Calculated properties

| compound | symmetry | system | functional | remark | result |
|---|---|---|---|---|---|
| pristine GaN(10-10) | - | ordered monolayer of the thiol C4H10S (R-SH → RS* + H*, R = butyl, H* on a surface anion), 2.43 × 10¹⁴ molecules/cm², 2 per cell | optB88-vdW on rev-vdW-DF2 geometries | this kind of calculation missed its lab check; such changes were mostly too negative | change in work function on coating (the step in the vacuum level, with no band bending) -0.86 eV |
| hydroxylated MgO(111) surface (13.1 bridging OH per nm²) after substitution of 6.6 OH per nm² with Br | - | surface unit cell of 0.92 nm² | r²SCAN+rVV10 | a rebuilt layer, which a real surface needn't reach; from a provisional projection | mean Br-Mg ICOHP (added Br bonded to 1 Mg) -1.80 eV; mean Br-Mg bond order ICOBI (added Br bonded to 1 Mg) 0.30 |
| monoclinic hafnium dioxide | P21/c | Ta interstitial, energetically preferred configuration in each charge state | r2SCAN | not checked against measurements | transition level above valence band (0/-1) 4.23 eV; pressure coefficient of the transition level's height above the valence band (0/-1) 13 meV/GPa; pressure coefficient of the transition level's depth below the conduction band (0/-1) -8 meV/GPa |
| baddeleyite (zirconium oxide) | - | substitutional Ir impurity at the Zr site, N↑ − N↓ equivalent to 1 μB at q = 0 and 0 μB at q = -1 | HSE06 + one-dimensional multiphonon theory | other routes probably dominate; such values missed their lab check badly, and real capture can be far faster | direct multiphonon capture cross-section at 300 K (electron capture at charge 0) 3.7e-24 cm²; direct multiphonon capture cross-section at 450 K (electron capture at charge 0) 3.2e-23 cm²; direct multiphonon capture coefficient at 300 K (electron capture at charge 0) 2.5e-17 cm³/s; activation energy of the capture cross-section near 300 K (electron capture at charge 0) 0.11 eV |
| exchange reaction TaHF4(g) + BH3(g) → TaH2F3(g) + BH2F(g) | - | - | CCSD(T)//ωB97X-D3(BJ) | not checked against measurements | reaction enthalpy at 298 K 40.3 kJ/mol |
| gas-phase dissociation Cu(nacnac)(PF3)⁻ → Cu(nacnac) + PF3⁻ | - | nacnac: N,N'-dimethyl-2,4-pentanediiminato | ωB97M-V//ωB97X-D3(BJ) | not checked against measurements | dissociation energy at 0 K 1.58 eV |
| (101)-oriented α-cristobalite SiO2 with 4.9 single surface silanol groups per square nanometer | - | etch step (*CH2)2(*O)SiF + H(g) → (*CH2)2SiF• + *OH (H• breaking the Si-O back bond, from the O side; CH2 in place of two of the site's O neighbours), 1.63 nm² supercell | HSE06-D3(BJ)//r²SCAN+rVV10 with a CCSD(T) cluster correction | not checked against measurements | adsorption energy before reaction (negative if bound) -0.04 eV; reaction energy (from the separated reactants to the product) 1.37 eV |
| reaction Ru(acac)2(CO)2* + H* → Ru(acac)(CO)2* + Hacac* on Ru(10-15) precovered with 8.9 H per nm² | - | 1.69 nm² cell, Hacac: acetylacetone (enol), acac: acetylacetonate | harmonic transition-state theory on optB88-vdW//rev-vdW-DF2 | the same calculation in rev-vdW-DF2 missed its lab check on clean surfaces' barriers; DFT didn't follow the whole path; may be too fast, as any rise to the separated fragments isn't counted | log10 of the forward rate constant in s⁻¹ (200 °C, per site at unit coverages) 1.6; log10 of the forward rate constant in s⁻¹ (300 °C, per site at unit coverages) 3.8; log10 of the forward rate constant in s⁻¹ (400 °C, per site at unit coverages) 5.3 |
| a-In-Ga-O (cation ratio In:Ga = 3:1) | - | O atom (of a hydroxyl; neighbours In at 2.19 Å (which has 5 O), In at 2.21 Å (6 O); H at 0.972 Å; 0.97 Å from the defect) at interstitial H (charge +1; as a hydroxyl; nearest metals In at 2.4 Å, In at 2.6 Å, Ga at 2.8 Å, In at 2.8 Å and In at 3.0 Å) | HSE06 on r²SCAN geometries | such values missed their lab check; a learned potential made the glass; includes a lasting rearrangement of the glass | quadrupole coupling C_Q of ¹⁷O -5.45 MHz; field-gradient asymmetry η 0.64 |
| non-crystalline As2Se3 | - | one NH3 molecule, at the bottleneck of one simulation cell, centered 2.03 Å from the nearest atom of the unperturbed glass, shortest guest–host contact H···Se 2.57 Å | rev-vdW-DF2 on r²SCAN+rVV10 geometries | not checked against measurements; a learned potential made the glass; a lower path may be missing | barrier to permeation (highest point of the easiest path through the glass, relative to the free gas) 0.27 eV; barrier to diffusion (highest point of the easiest path through the glass, relative to the lowest site) 0.87 eV |
| wurtzite aluminium nitride | - | substitutional Hf impurity at the Al site paired with an Al vacancy, charge 0, spin 1, about Cs symmetry, nucleus: N with 2 Al at 1.81 Å and 1 Hf at 1.95 Å, 3.31 Å from the atom with the most spin | r²SCAN on HSE06 geometries | in a test radical the isotropic part was over 25% off the all-electron value | isotropic ¹⁴N hyperfine coupling a 3.48 MHz; axial ¹⁴N hyperfine coupling b (A∥ = a + 2b) 1.38 MHz |
| zinc-blende gallium monoarsenide | F-43m | Fe interstitial, charge +2, spin 2, about C3v symmetry, nucleus: Ga with 4 As at 2.44 to 2.51 Å, 5.12 Å from the atom with the most spin | PBEsol on HSE06 geometries | the isotropic part lacks core polarization | isotropic ⁶⁹Ga hyperfine coupling a -21.8 MHz; axial ⁶⁹Ga hyperfine coupling b (A∥ = a + 2b) -0.11 MHz |
| *N2H4 → *NH2NH + *H on Mo(110) predosed with iodine to 6.2 atoms nm⁻² | - | 1.12 nm² surface supercell | rev-vdW-DF2 | this method missed its lab check on clean surfaces' barriers; any barrier to entering the layer is left out | energy of the transition state relative to the gas-phase reactant -0.36 eV |
| elemental silicon-I | - | Bi at a substitutional site paired with a Si vacancy, charge +1, spin 1, about Cs symmetry, nucleus: Si with 4 Si at 2.35 to 2.36 Å, 5.89 Å from the atom with the most spin, mean of 2 alike | PBEsol on HSE06 geometries | the ground state is unsure; not a gapped ground state in this method | net spin on the atom (in its Voronoi cell) 0.014 electrons |
| H2O on Al-terminated NiAl(100) | - | - | RPBE//rev-vdW-DF2 | the same calculation in rev-vdW-DF2 missed its lab check on binding energies | harmonic free energy of adsorption at 10 Pa (200 °C) 0.59 eV; harmonic free energy of adsorption at 10 Pa (300 °C) 0.80 eV; harmonic free energy of adsorption at 10 Pa (400 °C) 1.02 eV |
| tetragonal (P42/nmc) phase of Hf0.5Zr0.5O2 doped with Ga on 12.5% of cation sites, with 3.12% of the O sites vacant for charge compensation | - | lattice-matched to the polar phase's (001) plane under 0% biaxial strain, own minimum-energy orientation, cation disorder from a single Hf14Zr14Ga4O62 SQS | r2SCAN | the same calculation in r2SCAN+rVV10 missed its lab check; the tetragonal cell is distorted, and is tetragonal only on average | energy relative to the polar Pca21 film -16.1 meV per formula unit |